DFT results

Eu2HgSeTe2 (#139) | DFT-PBEsol | net magnetic moment μ: 2.2 μB per atom